Computed values

At the DFT-HSE06 level, a neutral Zr-on-Ti antisite (site 2 of 2) in Ti2Zr2MoC5 in R3m (40-atom cell, from the pure elements) (remark: doubtful: it includes the strain energy of another functional's geometry) shows a formation enthalpy of -0.1 eV. According to SevenNet-0 (machine-learned potential), neutral interstitial oxygen (Oᵢ) in C1 Hf8 N5 in No. 8 (28-atom simulation cell, with respect to the elemental phases) has a formation enthalpy of -4.9 eV. At the DFT-HSE06 level, a neutral Au vacancy (next to 8 Au and 4 Nb) in NbAu4Ag in P4/mmm (24-atom cell, from the pure elements) (remark: doubtful: it includes the strain energy of another functional's geometry) shows a formation enthalpy of 1.7 eV. According to DFT (LDA), a neutral Al-on-Co antisite in Co2AgAl3 in P4/mmm (24-atom cell, from the pure elements) (remark: doubtful: it includes the strain energy of another functional's geometry) has a formation enthalpy of 1.8 eV. According to r2SCAN+SOC, a neutral Pt vacancy in SrScPt2In in I-4m2 (25-atom cell, from the pure elements) (remark: doubtful: it includes the strain energy of another functional's geometry) has a formation enthalpy of 2.6 eV. According to DFT-PBEsol, neutral interstitial palladium (Pdᵢ) in Pd13 Tl9 in No. 164 (Tl-rich case, periodic cell with 44 atoms) has a formation enthalpy of 1.3 eV. According to HSE06+D3(BJ), the neutral selenium vacancy (VSe) (site 5 of 10) in Pt3 Se10 Sn1 Zr1 in No. 156 (45-atom simulation cell, with respect to the elemental phases) (remark: doubtful: it includes the strain energy of another functional's geometry) has a formation enthalpy of 1.7 eV. At the DFT-PBEsol level, a neutral Ti vacancy in ZnTiF6 in P-31c (48-atom cell, from the pure elements) shows a formation enthalpy of 20.4 eV. According to optB86b-vdW, neutral interstitial yttrium (Yᵢ) in Al1 S3 Y4 in No. 65 (32-atom simulation cell, with respect to the elemental phases) (remark: doubtful: it includes the strain energy of another functional's geometry) has a formation enthalpy of 3.9 eV. At the DFT-PBEsol level, a neutral Au vacancy in Au2Cu3 in R-3m (35-atom cell, Cu-rich) shows a formation enthalpy of 1.6 eV. At the SevenNet-0 (machine-learned potential) level, the neutral selenium vacancy (VSe) (site 2 of 2) in Sc1 Se1 in No. 194 (Sc-rich case, periodic cell with 32 atoms) shows a formation enthalpy of 0.8 eV. At the PET-MAD-S 1.6 (machine-learned potential) level, a neutral Pt-on-In antisite in SrPt2ZnIn in I-4m2 (25-atom cell, from the pure elements) shows a formation enthalpy of 0.8 eV. According to DFT (LDA), a neutral tin-on-bismuth antisite (SnBi) in Au2 Bi1 In2 Sn1 in No. 160 (24-atom simulation cell, with respect to the elemental phases) (remark: doubtful: it includes the strain energy of another functional's geometry) has a formation enthalpy of -0.2 eV. At the DFT (LDA) level, a neutral silicon-on-copper antisite (SiCu) in Cu2 Si4 Ti1 Zr1 in No. 99 (32-atom simulation cell, with respect to the elemental phases) (remark: doubtful: it includes the strain energy of another functional's geometry) shows a formation enthalpy of -0.1 eV. According to DFT-PBEsol, a neutral copper-on-silicon antisite (CuSi) (site 1 of 2) in Cu1 Ga1 O6 Si2 in No. 146 (40-atom simulation cell, with respect to the elemental phases) has a formation enthalpy of 4.8 eV. At the rev-vdW-DF2 level, the neutral hafnium vacancy (VHf) in Hf1 Sb1 Se4 in No. 12 (36-atom simulation cell, with respect to the elemental phases) (remark: doubtful: it includes the strain energy of another functional's geometry) shows a formation enthalpy of 7.4 eV.